compound & case & method & remark & E$_{a}$ from the adsorbed reactant [eV] \\
\hline
the reaction Ni(CH2CHCH2)(Cp)* → Ni(CH2CCH2)(Cp)* + H* on Ni-terminated δ-Ni2Si(100) (axes b < a < c) precovered with 7.6 H per nm² & 1.05 nm² cell & r2SCAN+rVV10//rev-vdW-DF2 & the same calculation in rev-vdW-DF2 missed its lab check on clean surfaces' barriers; the layer rearranges into a higher form than its reference, and a lower one may exist; an adsorbate's ring lies on the surface, and has nearly left its metal; the surface itself rearranges; only an estimate, as no saddle converged & 1.02 \\